F/a-HfO2 at 6.7 F atoms nm⁻², surface O atom (bonded to H and 3 Hf; 3.3 Å below the adsorbate-free surface's top heavy atom) beside reacted HBr (split into Br (on Hf) and H (on O)), surface coverage 0.84 nm⁻² by PBEsol ΔSCF on r²SCAN+rVV10 geometries (remark: its lab check passed, but had no case like this; one small patch, and a learned potential made the glass; the surface is metastable, as it has a lower form; other products may be lower) => core-level O 1s binding energy (from the vacuum level of the adsorbate-free surface, calibrated to one measured line) 537.96 eV, core-level O 1s binding-energy shift (relative to the substrate's own line) 2.18 eV
bare (-111) surface of monoclinic ZrO2, surface O atom (bonded to 2 Zr, and to Sn of the adsorbate; 0.1 Å above the adsorbate-free surface's top heavy atom) beside intact adsorbed Sn(NMe2)4, surface coverage 0.75 nm⁻² by r²SCAN ΔSCF on r²SCAN+rVV10 geometries (remark: its lab check passed, but had no case like this) => core-level O 1s binding energy (from the vacuum level of the adsorbate-free surface, calibrated to one measured line) 534.49 eV, core-level O 1s binding-energy shift (relative to the substrate's own line) -0.66 eV, initial-state part of the O 1s shift (relative to the substrate's own line) -0.61 eV, final-state (screening) part of the O 1s shift (relative to the substrate's own line) -0.05 eV
α-cristobalite SiO2(101) with 4.9 single silanols per nm², surface O atom (bonded to Si, and to Ru of the adsorbate; 0.3 Å below the adsorbate-free surface's top heavy atom) beside the adsorbed product of the step O-Ru(C5H5)* + H2O + H2O → O-Ru(OH)* + CpH + H2O (earlier: RuCp2 binds at O-H and loses Cp as CpH), coverage 0.61 per nm² by HSE06 ΔSCF on r²SCAN+rVV10 geometries (remark: its lab check passed, but had no case like this; the product may have lower forms) => core-level O 1s binding energy (from the vacuum level of the adsorbate-free surface, calibrated to one measured line) 536.37 eV, core-level O 1s binding-energy shift (relative to the substrate's own line) -1.58 eV
bare anatase TiO2(101), O atom (bonded to H and C, and to Ti of the surface; donating an H bond to O) of intact adsorbed iPrOH, coverage 0.86 per nm² by PBEsol ΔSCF on r²SCAN+rVV10 geometries => core-level O 1s binding energy (from the vacuum level of the adsorbate-free surface, calibrated to one measured line) 538.62 eV, core-level O 1s binding-energy shift (relative to the substrate's own line) 2.95 eV
hydroxylated (0001) surface of hexagonal La2O3 with 10.0 OH groups per nm², surface O atom (bonded to 5 La; 3.2 Å below the adsorbate-free surface's top heavy atom) beside the adsorbed product of the step O-H* + O-Hf(C5H5)(NMe2)2* → (O)2Hf(C5H5)(NMe2)* + HNMe2 (earlier: HfCp(NMe2)3 binds at O-H and loses NMe2 as HNMe2), surface coverage 0.83 nm⁻² by PBEsol ΔSCF on r²SCAN+rVV10 geometries (remark: its lab check passed, but had no case like this; one of several forms of this termination; the surface is metastable, as it has a lower form; the product may have lower forms; a little less sure, as it converged slowly) => core-level O 1s binding energy (from the vacuum level of the adsorbate-free surface, calibrated to one measured line) 531.95 eV
(2×1)-reconstructed Ge(100) surface with one Ge–OH and one Ge–H per dimer, all Ge–OH on the same side of the row, surface O atom (bonded to Ge, and to W of the adsorbate; level with the adsorbate-free surface's top heavy atom) beside the adsorbed product of the step O-H* + WF6 → O-WF5* + HF, surface coverage 0.78 nm⁻² by r²SCAN ΔSCF on r²SCAN+rVV10 geometries (remark: its lab check passed, but had no case like this; the product may have lower forms; less sure, as electrons probably drifted into a level that the hole pulls down) => core-level O 1s binding energy (from the vacuum level of the adsorbate-free surface, calibrated to one measured line) 536.38 eV
In2O3(111) (bixbyite, hydroxylated, bridging OH: 3.4 nm⁻²), surface O atom (bonded to 2 H and In; donating 2 H bonds to O; 0.9 Å above the adsorbate-free surface's top heavy atom) beside reacted HCOOH (split into CHO2 (on In) and H (on O)), surface coverage 0.56 nm⁻² by HSE06 ΔSCF on r²SCAN+rVV10 geometries (remark: other products may be lower) => core-level O 1s binding energy (from the vacuum level of the adsorbate-free surface, calibrated to one measured line) 537.76 eV, core-level O 1s binding-energy shift (relative to the substrate's own line) 3.93 eV